First-principles data

When a neutral Ni monovacancy (V_Ni) (site 2 of 5) in CrNi14Ga intermetallic (P4/mmm) (32-atom cell, from the pure elements) is calculated with PET-OMat-S (machine-learned potential), the ΔEf is 1.4 eV.

When a Mo dopant on a Ta site (Mo_Ta) (site 3 of 3) in vanadium tantalum carbide (VTaC2) (P3) (1 in 9) is calculated with optB88-vdW, the near-Fermi-level density of states (DOS, window half-width ≈ 0.4 eV) is 0.504 states/eV per atom.

We ran PBEsol on a Cu dopant on a Fe site (Cu_Fe) in L12 PtFe3 (Pm-3m) (1 in 24) and found that its unit cell dimension a is 3.673 Å, its avg. dopant–NN distance (12 neighbors) is 2.590 Å and its ΔV/V (per-atom volumes) is -0.063 %.

We ran r2SCAN on the (11-20) surface of KHS (R3m) (7.4 Å film) and found that its CBM depth below vacuum is 1.3 eV.

We ran r2SCAN on a (010) slab of lanthanum yttrium arsenide (LaY5As6) (C2/m) (6.2 Å film) and found that its specific surface energy is 1.6 J/m².

We ran HSE06 on francium scandium indium chloride (Fr2ScInCl6) (Fm-3m) and found that its computed band gap Eg is 3.9 eV.

We ran PBEsol on NbTaYLaO8 (C2) and found that its V/N is 13 Å³/atom.

We ran HSE06 on Pd2Au3Sn2 (C2/m) (remark: doubtful: it includes the strain energy of another functional's geometry) and found that its formation energy per atom is -0.3 eV atom⁻¹.

When potassium erbium telluride (KErTe2) (R-3m) is calculated with LDA+U+SOC (remark: doubtful: the run may have ended in a false, metastable or unconverged electronic or spin state), the near-Fermi-level density of states (DOS, window half-width ≈ 0.2 eV) is 0.651 states/eV per atom, the largest local spin magnetic moment μ_spin is 2.802 Bohr magnetons and the largest single-atom μ_orb (magnitude) is 5.344 Bohr magnetons.

We ran PBEsol on a Zn dopant on a Mg site (Zn_Mg) (10-fold site) in BaMg9Al3 intermetallic (C2/m) (1 in 36) and found that its near-Fermi-level density of states (DOS, window half-width ≈ 0.4 eV) is 0.419 states/eV per atom.

When a neutral N monovacancy (V_N) (site 2 of 3) in Ti8C3N4 (C2/m) (30-atom cell, from the pure elements) is calculated with LDA (remark: doubtful: it includes the strain energy of another functional's geometry), the ΔEf is 5.6 eV.

We ran r2SCAN+rVV10 on W substituting for Mo in NbMoCo6 (Pmm2) (1 in 4) (remark: doubtful: it includes the strain energy of another functional's geometry) and found that its substitutional energy is -0.1 eV.

When a neutral Hg-on-Zn antisite defect (Hg_Zn) (site 2 of 6) in mercury zinc sulfide (HgZn3S4) (R3m) (48-atom cell, from the pure elements) is calculated with HSE06, the ΔEf is 1.5 eV.

We ran HSE06 on a (100) slab of iridium boride (IrB) (Cmcm) (6.0 Å film) and found that its computed band gap Eg is 0.0 eV.

We ran MACE-MPA-0 (machine-learned potential) on Sn4MnTe4Se (I4) and found that its formation energy per atom is -0.3 eV atom⁻¹.

We ran PBEsol on a (110) slab of ScPtNiSn intermetallic (F-43m) (6.8 Å film) and found that its specific surface energy is 1.3 J/m².

When a (10-10) slab of Mg3Y3Ir2Au intermetallic (P-62m) (12.7 Å film) is calculated with r2SCAN, the specific surface energy is 1.2 J/m².

When barium strontium titanium oxide (BaSrTi2O6) (R3m) is calculated with SevenNet-l3i5 (machine-learned potential), the incompressibility is 106 GPa.

When MnSeO4 (Cmcm) is calculated with r2SCAN, the formation energy per atom is -1.2 eV atom⁻¹.

We ran HSE06 on a (101) slab of Mn2Pd3 intermetallic (I4/mmm) (9.0 Å film) (remark: not the ground state) and found that its near-Fermi-level density of states (DOS, window half-width ≈ 0.2 eV) is 0.270 states/eV per atom, its near-EF spin polarization is -17.08 % and its largest local spin magnetic moment μ_spin is 4.533 Bohr magnetons.

We ran PBEsol on CoSiGe (P4/nmm) and found that its near-Fermi-level density of states (DOS, window half-width ≈ 0.4 eV) is 0.461 states/eV per atom.

We ran r2SCAN+rVV10 on a neutral S-on-Bi antisite defect (S_Bi) in BiSrBS4 (P-1) (28-atom cell, from the pure elements) (remark: doubtful: it includes the strain energy of another functional's geometry) and found that its ΔEf is 2.1 eV.

We ran PBEsol on Ru substituting for Co in Rh4CoAl5 (P4/mmm) (1 in 4) and found that its near-Fermi-level density of states (DOS, window half-width ≈ 0.4 eV) is 0.271 states/eV per atom and its near-EF spin polarization is 1.08 %.

We ran HISS on a sheet of HgSe (Pnma) (1 layer) and found that its CBM depth below vacuum is 3.8 eV.